Os (space group P6<sub>3</sub>/mmc, hexagonal), Ga substituting for Os at the I2 intrinsic stacking fault on (0001); r2SCAN meta-GGA (remark: this method missed its lab check; the reference site may not be converged); change in the fault energy per 1% of sites (estimated for a dilute random solution): -34.3 mJ/m²
Cu (space group Fm-3m, cubic), substitutional V solute on the Cu site at a coherent (111) twin boundary; r2SCAN meta-GGA (remark: this method missed its lab check); change in the fault energy per 1% of sites (estimated for a dilute random solution): 1.0 mJ/m²
Rh (space group Fm-3m, cubic), Cu_Rh at the (111) CTB; r2SCAN meta-GGA (remark: this method missed its lab check); change in the fault energy per 1% of sites (estimated for a dilute random solution): -2.6 mJ/m²
Ru (space group P6<sub>3</sub>/mmc, hexagonal), Rh substituting for Ru at the I2 intrinsic stacking fault on (0001); r2SCAN meta-GGA (remark: this method missed its lab check); change in the fault energy per 1% of sites (estimated for a dilute random solution): -7.0 mJ/m²
Ir (space group Fm-3m, cubic), Si_Ir at the (111) intrinsic stacking fault; r2SCAN meta-GGA (remark: this method missed its lab check); change in the fault energy per 1% of sites (estimated for a dilute random solution): -18.1 mJ/m²
Re (space group P63/mmc), Pb on Re's site at the I2 stacking fault on (0001); r2SCAN meta-GGA (remark: this method missed its lab check; the reference site may not be converged); change in the fault energy per 1% of sites (estimated for a dilute random solution): -3.9 mJ/m²
Au (space group Fm-3m), Ir on Au's site at the intrinsic stacking fault on (111); r2SCAN (VASP) (remark: this method missed its lab check); change in the fault energy per 1% of sites (estimated for a dilute random solution): 5.5 mJ/m²
Pt (space group Fm-3m, cubic), S_Pt at the (111) CTB; r2SCAN meta-GGA (remark: this method missed its lab check; a lower structure may be missing); change in the fault energy per 1% of sites (estimated for a dilute random solution): -8.5 mJ/m²